| Crystal | Symmetry | Theory | Result |
|---|---|---|---|
| cubic TlBaHfTaO6 | F-43m | HSEsol | atomic volume 13.6 Å³/atom |
| (111) orthorhombic Ir2Si surface | Pnma | r²SCAN | surface energy 2.39 J m⁻² |
| Hf2N2Po | P21/c | r²SCAN | theoretical density 10.40 g/cm^3; cohesion energy 6.38 eV/atom |
| monoclinic Cs5BaPd9Se12 | Cm | r²SCAN | formation enthalpy -0.89 eV/atom |